Calculated properties

Crystal	Symmetry	System	Functional	Result
Ba2CuO3	Immm, No. 71	O 1s XPS peak, reference: IrO2, in space group 136	r2SCAN	binding energy below the valence band edge 528.17 eV; binding energy shift ΔEB -1.83 eV; core-level binding energy shift due to initial-state effects -2.52 eV; final-state contribution to the core-level shift 0.69 eV
Ca3AsP	P2_1/c, No. 14	hole transport	HSE06 + spin-orbit coupling	absolute Seebeck coefficient S(T = 300 K) at doping level N = 1e+18 cm⁻³ 528 uV/K; absolute Seebeck coefficient S(T = 300 K) at doping level N = 1e+19 cm⁻³ 332 uV/K; absolute Seebeck coefficient S(T = 300 K) at doping level N = 1e+20 cm⁻³ 150 uV/K; absolute Seebeck coefficient S(T = 300 K) at doping level N = 1e+21 cm⁻³ 61 uV/K
AuO	C2/c	at 300 K	r2SCAN	cubic anharmonic force as a percentage of the harmonic force at classical thermal displacements 15; percentage contribution of four-phonon processes to the scattering of heat-carrying phonons 8; Wigner coherence term as a percentage of total κL 1
SrZr4(PO4)6	R-3	-	HSE06	ion-clamped dielectric constant 2.74; index of refraction (n) 1.66; double refraction 0.011; sub-bandgap reflectance 0.061; electronic polarizability volume 45.4 Å³ per formula unit
RbFe2S3	Cmcm, No. 63	-	r2SCAN	avg. on-site spring constant k of Rb 19 N/m; avg. on-site spring constant k of Fe 190 N/m; avg. on-site spring constant k of S 129 N/m
K2Cu(CO3)2	Fdd2	-	r2SCAN and HSE06	elastic tensor component C11 62.7 GPa; elastic tensor component C12 46.2 GPa; elastic tensor component C13 16.6 GPa; elastic tensor component C22 133 GPa; elastic tensor component C23 37.8 GPa; elastic tensor component C33 36.3 GPa
Ga3VO7	R3m, No. 160	-	r2SCAN	largest component of the Pockels tensor 4.62 pm/V; largest product of the cubed refractive index and the Pockels coefficient 35.3 pm/V; max. EO figure of merit n³r/εr (εr parallel to the field) 4.17 pm/V
Na2UTe2O10	C2/m, No. 12	-	r2SCAN	total (electronic + ionic) dielectric constant 10.2